## half-Heusler ErPdBi
r²SCAN0 results
remark: 4f levels left out
computed E_gap: 0.9 eV

## orthorhombic BiMg2VO6 (space group Pnma, No. 62)
HSE results
computed E_gap: 4.7 eV